Relaxed structures from a DFT study of Hf(CH3O) adsorbed on Hf/N-terminated HfN(100)

They can include metastable forms and reference structures, such as a clean host or a free molecule. Learned potentials proposed many of the starting structures, and made any amorphous part.

A slab (CH3Hf41N40O, net moment 0.9 μB), relaxed in rev-vdW-DF2 with the first 40 atoms held:
86
Lattice="10.1277 0 0 0 10.1277 0 0 0 25" pbc="T T F"
N 0.01 0 6
Hf 5.074 0 6
N 3.048 1.013 6
Hf 8.112 1.013 6
Hf 1.023 2.026 6
N 6.087 2.026 6
Hf 4.061 3.038 6
N 9.125 3.038 6
N 2.035 4.051 6
Hf 7.099 4.051 6
Hf 0.01 5.064 6
N 5.074 5.064 6
Hf 3.048 6.077 6
N 8.112 6.077 6
N 1.023 7.089 6
Hf 6.087 7.089 6
N 4.061 8.102 6
Hf 9.125 8.102 6
Hf 2.035 9.115 6
N 7.099 9.115 6
Hf 0.01 0 8.265
N 5.074 0 8.265
Hf 3.048 1.013 8.265
N 8.112 1.013 8.265
N 1.023 2.026 8.265
Hf 6.087 2.026 8.265
N 4.061 3.038 8.265
Hf 9.125 3.038 8.265
Hf 2.035 4.051 8.265
N 7.099 4.051 8.265
N 0.01 5.064 8.265
Hf 5.074 5.064 8.265
N 3.048 6.077 8.265
Hf 8.112 6.077 8.265
Hf 1.023 7.089 8.265
N 6.087 7.089 8.265
Hf 4.061 8.102 8.265
N 9.125 8.102 8.265
N 2.035 9.115 8.265
Hf 7.099 9.115 8.265
Hf 8.127 1.008 10.523
Hf 1.027 2.006 10.52
Hf 4.054 3.029 10.521
Hf 7.099 4.05 10.523
Hf 0.014 5.075 10.52
Hf 3.044 6.1 10.521
Hf 6.069 7.097 10.527
N 4.066 8.103 10.549
Hf 9.145 8.109 10.518
Hf 5.051 10.123 10.52
N 3.045 1.014 10.568
N 6.088 2.02 10.558
N 9.129 3.04 10.558
N 2.035 4.055 10.563
N 5.068 5.063 10.551
N 8.109 6.083 10.556
N 1.025 7.091 10.572
Hf 2.039 9.114 10.632
N 7.099 9.116 10.558
N 0.015 10.124 10.571
Hf 6.098 2.034 12.706
Hf 9.12 3.05 12.708
Hf 2.031 4.052 12.707
Hf 5.078 5.051 12.696
Hf 8.095 6.07 12.702
Hf 7.102 9.118 12.701
N 5.102 0.014 12.794
Hf 10.091 0.027 12.806
N 8.099 1.02 12.844
Hf 3.07 1.065 12.805
N 1.009 2.064 12.795
N 3.054 6.053 12.8
Hf 0.982 7.048 12.801
N 6.103 7.082 12.843
Hf 4.106 8.088 12.814
N 9.087 8.089 12.79
N 2.037 9.111 12.813
N 4.064 3.051 12.855
N 7.096 4.052 12.851
N 0.002 5.057 12.856
Hf 2.085 9.12 14.881
O 3.883 8.133 15.039
H 4.117 6.163 15.678
H 5.562 7.222 15.84
C 4.465 7.181 15.93
H 4.181 7.401 16.972

A slab (CH3Hf41N40O, net moment 0.9 μB), relaxed in rev-vdW-DF2 with the first 40 atoms held:
86
Lattice="10.1277 0 0 0 10.1277 0 0 0 25" pbc="T T F"
N 0.01 0 6
Hf 5.074 0 6
N 3.048 1.013 6
Hf 8.112 1.013 6
Hf 1.023 2.026 6
N 6.087 2.026 6
Hf 4.061 3.038 6
N 9.125 3.038 6
N 2.035 4.051 6
Hf 7.099 4.051 6
Hf 0.01 5.064 6
N 5.074 5.064 6
Hf 3.048 6.077 6
N 8.112 6.077 6
N 1.023 7.089 6
Hf 6.087 7.089 6
N 4.061 8.102 6
Hf 9.125 8.102 6
Hf 2.035 9.115 6
N 7.099 9.115 6
Hf 0.01 0 8.265
N 5.074 0 8.265
Hf 3.048 1.013 8.265
N 8.112 1.013 8.265
N 1.023 2.026 8.265
Hf 6.087 2.026 8.265
N 4.061 3.038 8.265
Hf 9.125 3.038 8.265
Hf 2.035 4.051 8.265
N 7.099 4.051 8.265
N 0.01 5.064 8.265
Hf 5.074 5.064 8.265
N 3.048 6.077 8.265
Hf 8.112 6.077 8.265
Hf 1.023 7.089 8.265
N 6.087 7.089 8.265
Hf 4.061 8.102 8.265
N 9.125 8.102 8.265
N 2.035 9.115 8.265
Hf 7.099 9.115 8.265
Hf 5.081 0.018 10.527
Hf 8.107 1.034 10.521
Hf 1.012 2.031 10.521
N 6.088 2.02 10.549
Hf 4.085 3.045 10.52
Hf 10.118 5.062 10.519
Hf 3.06 6.072 10.518
Hf 6.093 7.068 10.519
Hf 9.119 8.089 10.525
Hf 2.031 9.116 10.523
N 0.002 0.001 10.558
N 3.047 1.018 10.554
N 9.124 3.043 10.572
Hf 7.097 4.048 10.632
N 2.038 4.053 10.562
N 5.074 5.063 10.567
N 8.109 6.072 10.57
N 1.026 7.085 10.557
N 4.065 8.106 10.558
N 7.099 9.116 10.555
Hf 3.033 1.011 12.701
Hf 2.039 4.055 12.705
Hf 1.031 7.095 12.708
Hf 4.054 8.119 12.703
Hf 7.101 9.113 12.697
Hf 0.018 10.116 12.707
N 8.123 0.99 12.797
Hf 6.056 1.988 12.814
N 4.032 3.032 12.796
Hf 9.181 3.025 12.802
N 7.101 4.047 12.812
N 0.048 5.078 12.793
Hf 5.031 5.097 12.803
Hf 8.138 6.125 12.806
N 6.073 7.129 12.794
N 9.132 8.117 12.846
N 2.036 9.118 12.849
N 5.065 10.111 12.842
N 1.032 2.024 12.857
N 3.04 6.086 12.853
Hf 7.062 4.022 14.88
O 6.219 2.151 15.039
H 7.275 0.459 15.65
H 5.486 0.378 15.821
C 6.368 1.031 15.915
H 6.456 1.367 16.961

A slab (CH3Hf41N40O, net moment 1.6 μB), relaxed in rev-vdW-DF2 with the first 40 atoms held:
86
Lattice="10.1277 0 0 0 10.1277 0 0 0 25" pbc="T T F"
N 0.01 0 6
Hf 5.074 0 6
N 3.048 1.013 6
Hf 8.112 1.013 6
Hf 1.023 2.026 6
N 6.087 2.026 6
Hf 4.061 3.038 6
N 9.125 3.038 6
N 2.035 4.051 6
Hf 7.099 4.051 6
Hf 0.01 5.064 6
N 5.074 5.064 6
Hf 3.048 6.077 6
N 8.112 6.077 6
N 1.023 7.089 6
Hf 6.087 7.089 6
N 4.061 8.102 6
Hf 9.125 8.102 6
Hf 2.035 9.115 6
N 7.099 9.115 6
Hf 0.01 0 8.265
N 5.074 0 8.265
Hf 3.048 1.013 8.265
N 8.112 1.013 8.265
N 1.023 2.026 8.265
Hf 6.087 2.026 8.265
N 4.061 3.038 8.265
Hf 9.125 3.038 8.265
Hf 2.035 4.051 8.265
N 7.099 4.051 8.265
N 0.01 5.064 8.265
Hf 5.074 5.064 8.265
N 3.048 6.077 8.265
Hf 8.112 6.077 8.265
Hf 1.023 7.089 8.265
N 6.087 7.089 8.265
Hf 4.061 8.102 8.265
N 9.125 8.102 8.265
N 2.035 9.115 8.265
Hf 7.099 9.115 8.265
Hf 8.113 1.013 10.528
Hf 1.025 2.037 10.523
Hf 4.057 3.057 10.521
Hf 7.089 4.053 10.523
Hf 0.029 5.068 10.521
Hf 6.068 7.085 10.521
Hf 9.136 8.1 10.523
Hf 2.04 9.096 10.521
Hf 5.072 10.117 10.523
N 0.017 0.002 10.553
N 3.049 1.013 10.559
N 6.081 2.024 10.554
N 9.124 3.045 10.553
N 2.039 4.054 10.574
N 5.072 5.068 10.574
Hf 3.049 6.077 10.606
N 8.113 6.077 10.559
N 1.025 7.086 10.574
N 4.058 8.1 10.574
N 7.101 9.109 10.554
Hf 0.003 0.011 12.705
Hf 3.049 1.013 12.706
Hf 6.094 2.015 12.705
Hf 9.114 3.031 12.705
Hf 8.113 6.077 12.706
Hf 7.111 9.123 12.705
N 4.075 3.001 12.792
Hf 2.015 4.015 12.8
Hf 5.11 5.043 12.8
N 10.101 5.051 12.793
N 3.048 6.077 12.784
Hf 0.988 7.111 12.8
N 6.125 7.103 12.791
Hf 4.083 8.138 12.8
N 2.022 9.152 12.792
N 5.077 0.006 12.857
N 8.113 1.013 12.855
N 1.021 2.02 12.857
N 7.106 4.049 12.857
N 9.119 8.105 12.857
Hf 3.055 6.079 14.972
O 3.107 6.098 16.901
C 3.174 6.123 18.299
H 3.986 5.472 18.662
H 2.225 5.772 18.739
H 3.364 7.148 18.661

A slab (CH3Hf41N40O, net moment 1.6 μB), relaxed in rev-vdW-DF2 with the first 40 atoms held:
86
Lattice="10.1277 0 0 0 10.1277 0 0 0 25" pbc="T T F"
N 0.01 0 6
Hf 5.074 0 6
N 3.048 1.013 6
Hf 8.112 1.013 6
Hf 1.023 2.026 6
N 6.087 2.026 6
Hf 4.061 3.038 6
N 9.125 3.038 6
N 2.035 4.051 6
Hf 7.099 4.051 6
Hf 0.01 5.064 6
N 5.074 5.064 6
Hf 3.048 6.077 6
N 8.112 6.077 6
N 1.023 7.089 6
Hf 6.087 7.089 6
N 4.061 8.102 6
Hf 9.125 8.102 6
Hf 2.035 9.115 6
N 7.099 9.115 6
Hf 0.01 0 8.265
N 5.074 0 8.265
Hf 3.048 1.013 8.265
N 8.112 1.013 8.265
N 1.023 2.026 8.265
Hf 6.087 2.026 8.265
N 4.061 3.038 8.265
Hf 9.125 3.038 8.265
Hf 2.035 4.051 8.265
N 7.099 4.051 8.265
N 0.01 5.064 8.265
Hf 5.074 5.064 8.265
N 3.048 6.077 8.265
Hf 8.112 6.077 8.265
Hf 1.023 7.089 8.265
N 6.087 7.089 8.265
Hf 4.061 8.102 8.265
N 9.125 8.102 8.265
N 2.035 9.115 8.265
Hf 7.099 9.115 8.265
Hf 5.063 0.002 10.523
Hf 8.131 1.017 10.521
Hf 4.043 3.034 10.521
Hf 7.111 4.049 10.523
Hf 0.014 5.045 10.521
Hf 3.046 6.065 10.523
Hf 6.087 7.09 10.528
Hf 9.127 8.113 10.523
Hf 2.031 9.134 10.521
N 0.014 0.003 10.575
N 3.046 1.016 10.574
Hf 1.023 2.026 10.606
N 6.087 2.026 10.559
N 9.128 3.035 10.574
N 2.032 4.048 10.574
N 5.076 5.058 10.554
N 8.118 6.078 10.554
N 1.023 7.089 10.559
N 4.055 8.1 10.554
N 7.098 9.121 10.554
Hf 6.087 2.026 12.706
Hf 5.085 5.071 12.705
Hf 8.105 6.088 12.705
Hf 1.023 7.089 12.706
Hf 4.068 8.091 12.705
Hf 7.089 9.108 12.705
Hf 3.084 0.991 12.8
N 8.075 1 12.792
N 1.023 2.026 12.784
N 4.099 3.052 12.792
Hf 9.089 3.06 12.8
Hf 2.057 4.087 12.8
N 10.125 5.101 12.792
N 2.049 9.078 12.792
Hf 10.117 10.092 12.8
N 7.094 4.053 12.857
N 3.051 6.083 12.857
N 6.087 7.09 12.854
N 9.123 8.096 12.857
N 5.08 10.126 12.857
Hf 1.031 2.027 14.972
O 1.092 2.034 16.901
C 1.167 2.048 18.298
H 2.049 1.484 18.646
H 0.266 1.589 18.739
H 1.248 3.082 18.673
